formula & symmetry & functional & result \\
\hline
Zr₇Zn & C2, no. 5 & DFT (PBEsol) & volume 21 Å³/atom \\
CsBaBi & Pnma, no. 62 & HSE06 hybrid DFT & calculated least direct gap 1.35 eV \\
Mg2PoI2 & R-3m & HSE06+D3 & calculated least direct gap 2.64 eV; density 5.63 g/cm³; energy above competing phases 22 meV/atom \\
LiSrP & P-6m2, no. 187 & r2SCAN+rVV10 & static permittivity 17 \\